When Al(CH<sub>3</sub>)<sub>3</sub>_ad → Al(CH<sub>3</sub>)<sub>2</sub>_ad + CH<sub>3</sub>_ad on I-precovered Al<sub>3</sub>Ta(110) (Al-term., 5.7 I_ad/nm²) (1.4 nm² surface supercell) is calculated with rev-vdW-DF2 (remark: this method puts whole depositions too far uphill; the layer rearranges into a higher form than its reference, and a lower one may exist; it may split as it lands; an adsorbed state may be short-lived), the surface reaction energy ΔE, each adsorbate in its own cell is -0.19 eV.
We ran HSEsol on Sc on Y's site in cubic Y2O3 [Ia-3] (in its lowest form at each charge) (remark: not checked against measurements) and found that its lowest eigenvalue of the elastic dipole tensor in charge state 0 (positive for lattice expansion) is -8.2 eV, its intermediate principal elastic dipole component, charge 0 (sign convention: positive = expansive) is -8.2 eV and its largest principal value of the elastic dipole tensor in charge state 0 (positive for lattice expansion) is -6.1 eV.
When (10-10) cleavage through a layer of substitutional Ca on Al sites in aluminum nitride (AlN) [P6<sub>3</sub>mc, #186] (wurtzite (B4), planar density of Ca: 1.62 at./nm² (1 per 4 planar primitive cells), electrically neutral cell, cut through the 1.79 Å interlayer gap, termination: Al and N on both sides, Ca in the crystal, pre-cleavage) is calculated with r²SCAN, the Bader charge on Ca is 1.42 e, the nearest Ca–N separation is 2.196 Å, the Ca magnetic moment is 0.04 Bohr magnetons and the expansion perpendicular to the sheet is 0.12 Å.
We ran r2SCAN molecular dynamics on the Sb primary knock-on atom (PKA) in antimony telluride (Sb<sub>2</sub>Te<sub>3</sub>) (tetradymite, 6 Te neighbours, 140 atoms, 0 K, r2SCAN+rVV10 lattice, kick direction [-0.49 -0.51 1 -0.26], 24° off the nearest bond, impact parameter 1.3 Å at the Te atom 2.9 Å downstream, one simulation after a 13.1 eV kick) and found that its PKA kinetic energy at t = 7.67 fs is 12.86 eV, its PKA kinetic energy at t = 10.16 fs is 12.67 eV, its PKA kinetic energy at t = 15.21 fs is 12.02 eV, its PKA kinetic energy at t = 23.13 fs is 9.95 eV, its PKA kinetic energy at t = 35.79 fs is 4.97 eV and its PKA kinetic energy at t = 52.66 fs is 2.64 eV.
When a single Al adatom on Ir(100) is calculated with RPBE (remark: the same calculation in r2SCAN+rVV10 missed its lab check on barriers), the hopping diffusion barrier E<sub>hop</sub> along the lowest-barrier direction is 1.049 eV and the exchange diffusion barrier with a surface atom is 1.312 eV.
We ran LAK on r2SCAN geometries on I-substituted CdTe (F-43m, 6.25% I occupancy on the Te site, 9.0×10²⁰ cm⁻³) (without spin-orbit coupling, r2SCAN+rVV10 cell size and shape kept as before doping, periodically spaced neutral dopants) (remark: not checked against measurements; the sampled k-points may miss some valleys) and found that its penetration of the Fermi level into the conduction band is 1.087 eV.
When HfCp(NMe2)3 adsorbed on Si(100)-(2×1), with one NH2 and one H on each dimer, and every NH2 on the same side of the row (molecular adsorption, coverage 0.85 nm⁻²) is calculated with ωB97M-V//r2SCAN+rVV10 (remark: not checked against measurements), the E<sub>ad</sub> (negative values indicate attraction to the surface) is -0.87 eV.
We ran r2SCAN+rVV10//rev-vdW-DF2 on *CH<sub>3</sub>CH<sub>2</sub>OH → *CH<sub>3</sub>CHOH + *H on CO*-precovered Mo(110), 10.7 CO* nm⁻² (1.12 nm² surface supercell) (remark: the same calculation in rev-vdW-DF2 missed its lab check on clean surfaces' barriers; it binds differently on the clean surface) and found that its coverage-induced shift of the transition-state energy from its clean-surface value, both relative to the gas phase is 0.71 eV.
When a C atom (in C6H18N3Sn; bonded to 3 H and N; one of 6 alike) of reacted Sn(NMe2)4 (split into C6H18N3Sn (on Cu) and C2H6N (on Cu)) on adsorbate-free Cu(100) (coverage = 0.99/nm2) is calculated with PBEsol ΔSCF on r2SCAN+rVV10 geometries (remark: its lab check passed, but had no case like this; other products may be lower), the BE(C 1s) relative to the Fermi edge with single-line experimental calibration is 285.31 eV.
We ran RPBE on oxygen vacancy near the a-La<sub>2</sub>O<sub>3</sub>/a-SiO<sub>2</sub> interface (1.2 Å into the amorphous SiO2 from interface 1, total charge 0, reaction: Si-Si + a free H atom → Si• + H-Si, or a bridge of H) (remark: one path at one site in one model; may include a change elsewhere in the stack; not checked against measurements) and found that its back-reaction barrier, E<sub>b</sub>,rev is 1.10 eV.
We ran rev-vdW-DF2//r2SCAN+rVV10 on the reaction Al(CH3)3(g) → Al(CH3)2* + CH3* (dissociative adsorption) at two atoms of one trimer (bare As and bare As) on bare InAs(111)B surface in its (2×2) phase (surface cell area 1.92 nm²) (remark: r2SCAN+rVV10 missed its lab check on barriers; other bonds change too) and found that its reverse barrier height E<sub>b</sub>,rev is 0.05 eV.
When an O atom (bonded to 1 In and 2 Ga; 3.86 Å from the defect) at an O vacancy (charge +2; the missing O was bonded to 3 Ga; nearest metals Ga at 2.4 Å, Ga at 2.8 Å, Ga at 2.9 Å, Ga at 3.2 Å and Ga at 3.3 Å) in amorphous 1:4:1 indium-gallium-zinc oxide is calculated with r²SCAN (remark: such values missed their lab check; a learned potential made the glass; includes a lasting rearrangement of the glass), the C_Q(¹⁷O) is 3.41 MHz and the electric field gradient asymmetry parameter is 0.55.